Relaxed structures from a DFT study of the reaction Sb(CH3)3(g) → Sb(CH3)2* + CH3* (dissociative adsorption) at the two atoms of one dimer (bare As and bare As) on clean GaAs(001)-c(4×4)β

They can include metastable forms and reference structures, such as a clean host or a free molecule. Learned potentials proposed many of the starting structures, and made any amorphous part.

A slab (As38C3Ga24H21Sb), relaxed in r2SCAN+rVV10 with the first 28 atoms held:
87
Lattice="11.2954 0 0 0 11.2954 0 0 0 30" pbc="T T F"
H 0.589 0.589 6
H 6.237 0.589 6
H 2.235 2.235 6
H 7.882 2.235 6
H 5.058 5.058 6
H 10.706 5.058 6
H 0.589 6.237 6
H 6.237 6.237 6
H 2.235 7.882 6
H 7.882 7.882 6
H 5.058 10.706 6
H 10.706 10.706 6
As 1.412 1.412 6.994
As 7.06 1.412 6.994
As 4.236 4.236 6.994
As 9.883 4.236 6.994
As 1.412 7.06 6.994
As 7.06 7.06 6.994
As 4.236 9.883 6.994
As 9.883 9.883 6.994
Ga 2.824 0 8.406
Ga 8.472 0 8.406
Ga 0 2.824 8.406
Ga 5.648 2.824 8.406
Ga 2.824 5.648 8.406
Ga 8.472 5.648 8.406
Ga 0 8.472 8.406
Ga 5.648 8.472 8.406
As 9.879 1.427 9.82
As 4.219 1.473 9.819
As 1.473 4.219 9.819
As 7.089 4.202 9.813
As 4.202 7.09 9.815
As 9.894 7.109 9.816
As 1.428 9.878 9.82
As 7.109 9.893 9.816
Ga 0.044 0.043 11.249
Ga 5.684 0.06 11.182
Ga 5.611 5.611 11.177
Ga 0.06 5.683 11.183
Ga 8.623 8.623 11.246
Ga 2.892 2.893 11.31
Ga 8.545 2.873 11.251
Ga 2.874 8.547 11.253
As 7.106 7.104 12.393
As 10.014 4.237 12.596
As 4.238 10.017 12.598
As 1.457 1.458 12.659
As 7.103 1.455 12.653
As 1.456 7.102 12.655
As 4.269 4.27 12.8
As 9.984 9.982 12.803
Ga 8.517 5.713 13.746
Ga 5.71 8.512 13.743
Ga 2.865 0.078 14.128
Ga 0.066 2.858 14.126
Ga 8.617 0.257 14.171
Ga 5.603 2.673 14.17
Ga 2.668 5.597 14.172
Ga 0.262 8.619 14.173
As 7.174 4.412 15.281
As 9.812 7.057 15.288
As 4.409 7.174 15.282
As 7.06 9.806 15.279
As 4.199 1.392 15.72
As 10.018 1.55 15.712
As 1.386 4.183 15.714
As 1.555 10.029 15.708
As 6.201 6.203 16.731
As 8.022 8.019 16.742
As 8.91 3.484 16.792
As 10.745 5.305 16.786
As 3.496 8.928 16.787
As 5.326 10.753 16.788
H 2.804 6.083 17.938
H 0.668 8.428 18.293
C 2.701 5.814 18.99
H 1.821 5.181 19.11
H 3.589 5.263 19.298
C 0.547 8.113 19.331
H 11.193 7.239 19.373
H 0.097 8.932 19.891
Sb 2.473 7.606 20.183
H 0.82 5.883 21.505
C 1.609 6.545 21.863
H 2.377 5.957 22.363
H 1.192 7.256 22.576

A slab (As38C3Ga24H21Sb), relaxed in r2SCAN+rVV10 with the first 28 atoms held:
87
Lattice="11.2954 0 0 0 11.2954 0 0 0 30" pbc="T T F"
H 0.589 0.589 6
H 6.237 0.589 6
H 2.235 2.235 6
H 7.882 2.235 6
H 5.058 5.058 6
H 10.706 5.058 6
H 0.589 6.237 6
H 6.237 6.237 6
H 2.235 7.882 6
H 7.882 7.882 6
H 5.058 10.706 6
H 10.706 10.706 6
As 1.412 1.412 6.994
As 7.06 1.412 6.994
As 4.236 4.236 6.994
As 9.883 4.236 6.994
As 1.412 7.06 6.994
As 7.06 7.06 6.994
As 4.236 9.883 6.994
As 9.883 9.883 6.994
Ga 2.824 0 8.406
Ga 8.472 0 8.406
Ga 0 2.824 8.406
Ga 5.648 2.824 8.406
Ga 2.824 5.648 8.406
Ga 8.472 5.648 8.406
Ga 0 8.472 8.406
Ga 5.648 8.472 8.406
As 9.877 1.426 9.814
As 4.22 1.471 9.822
As 1.474 4.219 9.815
As 7.089 4.204 9.817
As 4.202 7.092 9.81
As 9.892 7.11 9.819
As 1.429 9.878 9.823
As 7.108 9.893 9.815
Ga 0.038 0.044 11.246
Ga 5.684 0.056 11.186
Ga 8.546 2.868 11.249
Ga 5.611 5.62 11.178
Ga 0.063 5.682 11.179
Ga 8.617 8.624 11.25
Ga 2.892 2.895 11.309
Ga 2.882 8.548 11.254
As 7.098 7.113 12.405
As 10.02 4.229 12.588
As 1.463 7.102 12.647
As 4.244 10.012 12.611
As 1.451 1.46 12.651
As 7.103 1.452 12.656
As 4.268 4.279 12.795
As 9.977 9.985 12.804
Ga 8.521 5.706 13.73
Ga 5.716 8.518 13.781
Ga 2.851 0.076 14.119
Ga 0.071 2.86 14.129
Ga 8.616 0.26 14.183
Ga 5.604 2.684 14.159
Ga 2.67 5.603 14.174
Ga 0.255 8.609 14.158
As 7.171 4.415 15.27
As 9.817 7.058 15.254
As 4.406 7.175 15.316
As 7.057 9.812 15.338
As 4.175 1.414 15.69
As 10.018 1.56 15.722
As 1.388 4.193 15.721
As 1.542 10.021 15.696
As 8.906 3.503 16.787
As 10.743 5.329 16.769
As 6.207 6.191 16.754
As 8.026 7.99 16.764
As 3.463 8.928 16.804
As 5.276 10.778 16.788
Sb 6.112 8.735 19.279
H 7.325 11.155 19.506
H 8.55 9.875 19.629
C 7.556 10.187 19.946
H 4.083 10.35 20.088
H 7.7 6.721 20.187
H 3.673 8.668 20.478
C 4.465 9.415 20.495
H 6.009 6.339 20.566
C 6.762 7.126 20.564
H 7.52 10.255 21.033
H 4.815 9.569 21.515
H 6.905 7.506 21.575

A slab (As38C3Ga24H21Sb), relaxed in r2SCAN+rVV10 with the first 28 atoms held:
87
Lattice="11.2954 0 0 0 11.2954 0 0 0 30" pbc="T T F"
H 0.589 0.589 6
H 6.237 0.589 6
H 2.235 2.235 6
H 7.882 2.235 6
H 5.058 5.058 6
H 10.706 5.058 6
H 0.589 6.237 6
H 6.237 6.237 6
H 2.235 7.882 6
H 7.882 7.882 6
H 5.058 10.706 6
H 10.706 10.706 6
As 1.412 1.412 6.994
As 7.06 1.412 6.994
As 4.236 4.236 6.994
As 9.883 4.236 6.994
As 1.412 7.06 6.994
As 7.06 7.06 6.994
As 4.236 9.883 6.994
As 9.883 9.883 6.994
Ga 2.824 0 8.406
Ga 8.472 0 8.406
Ga 0 2.824 8.406
Ga 5.648 2.824 8.406
Ga 2.824 5.648 8.406
Ga 8.472 5.648 8.406
Ga 0 8.472 8.406
Ga 5.648 8.472 8.406
As 9.879 1.437 9.825
As 4.22 1.463 9.823
As 1.464 4.22 9.824
As 7.084 4.212 9.808
As 4.214 7.084 9.81
As 9.881 7.117 9.809
As 1.44 9.876 9.824
As 7.113 9.884 9.813
Ga 0.045 0.041 11.245
Ga 5.681 0.032 11.181
Ga 8.544 2.903 11.245
Ga 5.608 5.606 11.192
Ga 0.032 5.688 11.172
Ga 2.907 8.547 11.246
Ga 2.893 2.89 11.307
Ga 8.626 8.627 11.259
As 7.104 7.107 12.406
As 7.103 1.455 12.599
As 9.966 4.292 12.624
As 1.461 7.102 12.594
As 4.28 9.971 12.642
As 1.458 1.454 12.657
As 4.263 4.26 12.811
As 9.992 9.986 12.812
Ga 8.471 5.76 13.839
Ga 5.756 8.471 13.84
Ga 2.869 0.053 14.113
Ga 8.599 0.289 14.137
Ga 5.625 2.638 14.141
Ga 0.046 2.88 14.081
Ga 2.639 5.622 14.138
Ga 0.297 8.593 14.135
As 7.109 4.351 15.297
As 4.349 7.109 15.3
As 9.889 7.12 15.296
As 7.133 9.867 15.3
As 4.218 1.347 15.693
As 10.012 1.582 15.667
As 1.352 4.201 15.673
As 1.571 9.996 15.698
As 8.898 3.479 16.779
H 4.012 4.022 16.815
As 10.744 5.312 16.777
As 5.863 5.862 16.841
As 8.34 8.313 16.818
As 3.493 8.893 16.795
As 5.339 10.735 16.786
C 4.567 4.569 17.571
H 5.13 3.867 18.188
H 3.873 5.132 18.196
Sb 9.93 9.992 18.167
H 0.575 8.062 18.301
C 11.087 8.355 19
H 10.454 7.498 19.228
H 7.59 10.515 19.509
C 8.465 9.926 19.781
H 0.253 8.724 19.917
H 8.17 8.898 19.987
H 8.925 10.361 20.67

A slab (As38C3Ga24H21Sb), relaxed in r2SCAN+rVV10 with the first 28 atoms held:
87
Lattice="11.2954 0 0 0 11.2954 0 0 0 30" pbc="T T F"
H 0.589 0.589 6
H 6.237 0.589 6
H 2.235 2.235 6
H 7.882 2.235 6
H 5.058 5.058 6
H 10.706 5.058 6
H 0.589 6.237 6
H 6.237 6.237 6
H 2.235 7.882 6
H 7.882 7.882 6
H 5.058 10.706 6
H 10.706 10.706 6
As 1.412 1.412 6.994
As 7.06 1.412 6.994
As 4.236 4.236 6.994
As 9.883 4.236 6.994
As 1.412 7.06 6.994
As 7.06 7.06 6.994
As 4.236 9.883 6.994
As 9.883 9.883 6.994
Ga 2.824 0 8.406
Ga 8.472 0 8.406
Ga 0 2.824 8.406
Ga 5.648 2.824 8.406
Ga 2.824 5.648 8.406
Ga 8.472 5.648 8.406
Ga 0 8.472 8.406
Ga 5.648 8.472 8.406
As 9.879 1.437 9.825
As 4.22 1.463 9.823
As 1.464 4.22 9.824
As 7.084 4.212 9.808
As 4.214 7.084 9.81
As 9.881 7.117 9.809
As 1.44 9.876 9.824
As 7.113 9.884 9.813
Ga 0.045 0.041 11.245
Ga 5.681 0.032 11.181
Ga 8.544 2.902 11.245
Ga 5.608 5.606 11.192
Ga 0.032 5.688 11.172
Ga 2.907 8.547 11.246
Ga 2.893 2.89 11.307
Ga 8.626 8.627 11.259
As 7.104 7.107 12.406
As 7.103 1.455 12.599
As 9.966 4.292 12.624
As 1.462 7.102 12.595
As 4.279 9.971 12.642
As 1.458 1.454 12.657
As 4.263 4.26 12.811
As 9.992 9.986 12.812
Ga 8.471 5.759 13.838
Ga 5.755 8.471 13.839
Ga 2.869 0.053 14.114
Ga 8.599 0.289 14.138
Ga 5.625 2.637 14.141
Ga 0.046 2.88 14.081
Ga 2.639 5.621 14.138
Ga 0.298 8.594 14.134
As 7.11 4.351 15.297
As 4.349 7.109 15.3
As 9.89 7.12 15.295
As 7.132 9.866 15.299
As 4.219 1.347 15.693
As 10.011 1.583 15.667
As 1.352 4.201 15.673
As 1.57 9.996 15.699
As 8.899 3.479 16.779
H 4.012 4.022 16.815
As 10.744 5.312 16.777
As 5.863 5.862 16.84
As 8.341 8.312 16.816
As 3.493 8.893 16.795
As 5.34 10.735 16.787
C 4.568 4.57 17.571
H 5.13 3.868 18.189
H 3.873 5.133 18.196
Sb 9.915 10 18.169
H 0.546 8.058 18.297
C 11.067 8.359 19.003
H 10.432 7.508 19.243
H 7.509 9.525 19.469
C 8.444 9.982 19.792
H 0.244 8.734 19.912
H 8.249 11.005 20.107
H 8.854 9.411 20.625

A slab (As38C3Ga24H21Sb), relaxed in r2SCAN+rVV10 with the first 28 atoms held:
87
Lattice="11.2954 0 0 0 11.2954 0 0 0 30" pbc="T T F"
H 0.589 0.589 6
H 6.237 0.589 6
H 2.235 2.235 6
H 7.882 2.235 6
H 5.058 5.058 6
H 10.706 5.058 6
H 0.589 6.237 6
H 6.237 6.237 6
H 2.235 7.882 6
H 7.882 7.882 6
H 5.058 10.706 6
H 10.706 10.706 6
As 1.412 1.412 6.994
As 7.06 1.412 6.994
As 4.236 4.236 6.994
As 9.883 4.236 6.994
As 1.412 7.06 6.994
As 7.06 7.06 6.994
As 4.236 9.883 6.994
As 9.883 9.883 6.994
Ga 2.824 0 8.406
Ga 8.472 0 8.406
Ga 0 2.824 8.406
Ga 5.648 2.824 8.406
Ga 2.824 5.648 8.406
Ga 8.472 5.648 8.406
Ga 0 8.472 8.406
Ga 5.648 8.472 8.406
As 9.878 1.437 9.827
As 4.217 1.465 9.822
As 1.463 4.218 9.821
As 7.089 4.209 9.81
As 4.218 7.084 9.804
As 9.877 7.117 9.81
As 1.438 9.879 9.827
As 7.112 9.887 9.815
Ga 5.684 0.045 11.179
Ga 5.611 5.607 11.185
Ga 0.029 5.682 11.167
Ga 2.923 8.556 11.239
Ga 0.035 0.039 11.252
Ga 2.886 2.887 11.309
Ga 8.552 2.905 11.255
Ga 8.629 8.635 11.262
As 7.104 7.11 12.402
As 7.103 1.462 12.607
As 9.981 4.284 12.643
As 1.474 7.098 12.561
As 4.285 9.991 12.642
As 1.446 1.455 12.661
As 4.263 4.262 12.802
As 9.982 9.987 12.828
Ga 8.461 5.748 13.827
Ga 5.739 8.464 13.83
Ga 2.852 0.055 14.117
Ga 5.61 2.641 14.14
Ga 0.039 2.852 14.125
Ga 2.611 5.599 14.111
Ga 0.311 8.567 14.106
Ga 8.554 0.269 14.167
As 4.287 7.125 15.247
As 7.114 4.355 15.3
As 9.924 7.094 15.258
As 7.091 9.845 15.339
As 4.196 1.368 15.692
As 9.975 1.565 15.712
As 1.373 4.189 15.688
As 1.541 9.995 15.688
As 5.929 6.014 16.725
As 8.991 8.906 16.675
As 8.902 3.505 16.806
As 10.763 5.326 16.781
As 3.463 8.896 16.776
As 5.296 10.752 16.801
H 4.157 4.148 17.047
C 4.738 4.789 17.706
H 4.067 5.401 18.31
H 5.367 4.179 18.356
Sb 8.323 7.359 18.75
H 5.814 8.42 19.054
H 7.018 9.685 19.398
C 6.763 8.637 19.541
H 10.865 8.003 19.553
H 9.822 9.431 19.776
C 9.89 8.35 19.893
H 6.68 8.424 20.607
H 9.761 8.085 20.943
